Within r2SCAN+rVV10, AsH3 on amorphous Si3N4 bearing NH2 and NH at 4.3 and 4.3 per nm², respectively (coverage 0.86 per nm², intact) (remark: one small patch, and a learned potential made the glass; the surface is metastable, as it has a lower form) is found to have a closest-contact distance between adsorbate As and surface N atoms not bonded to each other of 3.07 angstrom and a largest Δr(As–H) upon adsorption of 0.019 angstrom.